Computed values

t-Hf0.5Zr0.5O2 (100) slab in vacuum (P42/nmc, 8 cation layers), indexed on a 3.6 × 3.6 × 5.2 Å cell, Hf and Zr in alternate planes, with 5 H2O taken up on each face per 37 Å² cell by r²SCAN on r²SCAN+rVV10 geometries (remark: not checked against measurements; it may have no barrier to the lower form; only metastable) → ΔE vs. bulk m-phase (P21/c) and free H2O at 0 K -112.6 meV per cation
wurtzite ZnO (space group P63mc), K on Zn's site, charge 0, spin 1/2, about Cs symmetry, nucleus: Zn with 4 O at 1.95 to 1.98 Å, 3.32 Å from the atom with the most spin by PBEsol on HSE06 geometries (remark: another electronic state than HSE06's) → CQ(⁶⁷Zn) -1.82 MHz, spin density integrated over the atom's Voronoi cell 0.003 electrons
Ru (elemental ruthenium) (space group P63/mmc), pair of substitutional titanium (replacing ruthenium) and interstitial boron atoms, 96-site supercell, 4.51 Å apart, sharing 1 host neighbour, B beside 6 Ru by RPBE on rescaled r²SCAN geometries (remark: not checked against measurements) → Eb (positive if bound) 0.055 eV
O vacancy with added Cl near the amorphous La2O3/amorphous SiO2 interface, 0.5 Å into the amorphous La2O3 from interface 1 by r²SCAN (remark: one site in one model; includes a wider rearrangement of the stack; its depth differs with its charge; the same calculation in HSE06 missed its lab check) → defect level (+1/-1) above EV of a-La2O3 2.43 eV
4H-carborundum, chromium interstitial, 4H polytype, charge +1, 1 unpaired electron, no free-carrier scattering, 1e20 defects/cm³ by r²SCAN + T-matrix and Boltzmann transport (remark: this method missed its lab check on dopants that give free carriers; the defect's scattering is probably a little low; leaves out scattering by the defect's spin or reorientation) → average defect scattering rate of 2 THz phonons from the force-constant difference alone 0.040 ns⁻¹, average defect scattering rate of 3 THz phonons from the force-constant difference alone 0.22 ns⁻¹, average defect scattering rate of 4 THz phonons from the force-constant difference alone 0.80 ns⁻¹, average defect scattering rate of 6 THz phonons from the force-constant difference alone 5.9 ns⁻¹, average defect scattering rate of 8 THz phonons from the force-constant difference alone 66 ns⁻¹, average defect scattering rate of 12 THz phonons from the force-constant difference alone 110 ns⁻¹
Si–Si oxidation by ClO⁻(aq) in silicon modeled as the Si(SiH3)2F-SiH3 cluster, 3 further explicit waters, etchant at 1 mol/L, multistep oxidation by r²SCAN-D4/SMD//B3LYP-D4 (remark: this method missed its lab check; the change with temperature is unreliable; rough, as its top isn't a saddle; only the oxidant's O transfer was searched, and its Cl transfer may be much faster) → log₁₀(k_TST/s⁻¹) per bond (80 °C, [etchant] = 1 M) 6.0
(101) face of alpha-cristobalite SiO2 carrying 4.9 hydroxyls per square nanometre as single silanols, Sb atom (in C2H7NSSb; bonded to N and S, and to O of the surface) of the adsorbed product of the step O-Sb(NMe2)2* + H2S → O-Sb(NMe2)(SH)* + HNMe2 (earlier: Sb(NMe2)3 binds at O-H and loses NMe2 as HNMe2), coverage 0.61 per nm² by HSE06 ΔSCF on r²SCAN+rVV10 geometries (remark: not checked against measurements; the product may have lower forms; less sure, as electrons probably drifted into a level that the hole pulls down) → core-level Sb 3d5/2 binding-energy shift (relative to Sb bonded to 3 N in gaseous Sb(NMe2)3) 1.23 eV
amorphous-phase AlOF, ligand transfer F* + Zn(CH3)2 → CH3* + ZnF(CH3), which hands CH3 to a top Al atom (originally bonded to 4 F and 2 O), 1.39 nm² cell by ωB97M-V//r²SCAN+rVV10 (remark: r2SCAN+rVV10 missed its lab check on barriers; a higher saddle may lie on the way; a lower path may exist; one site of one small amorphous model; the barrier may be largely the molecule's release from another site; the starting site has a lower form) → activation energy Ea, referenced to the adsorbed state 1.14 eV, TS energy relative to separated reactants 0.43 eV, reverse activation energy from the adsorbed products 0.99 eV
reaction CH3C* → CH3* + C* on Si-terminated HfSi(210) (axes b < c < a) by harmonic transition-state theory on optB88-vdW//rev-vdW-DF2 (remark: the same calculation in rev-vdW-DF2 missed its lab check on barriers; the surface itself rearranges) → log10 of the backward rate constant in site⁻¹ s⁻¹ at 300 °C and unit coverages 4.6
[Zr(C2H3O2)(OH)2(H2O)5]+ in aqueous media, dodecahedral, singlet, ligand bound by 1 carboxyl O; ligand, in any protonation state: acetate by ωB97M-V/SMD//B3LYP-D4 with no outer waters → Zr IAO atomic charge 1.74 e, net IAO charge of the acetate ligand -0.57 e, IAO group charge averaged over the water ligands 0.15 e, ⟨q_IAO⟩ of the OH ligands -0.47 e, IAO charge on the most positive H 0.438 e
a CuInP2S6-type monolayer of CuBiP2S6, relaxed from a polar start, dipole pointing up by PBEsol (remark: not checked against measurements) → absolute VBM position (referenced to the vacuum above) -5.870 eV, conduction band edge with respect to the vacuum level above the slab -3.829 eV
RhSi (rhodium monosilicide) (space group P213), free-standing wire, 1.69 nm across and running along [100],, 82 atoms per repeat, as Rh41Si41 by PBEsol on rescaled r²SCAN geometries (remark: partly reconstructed from the ideal cut) → Fermi-level DOS per atom 0.345 states/(eV atom)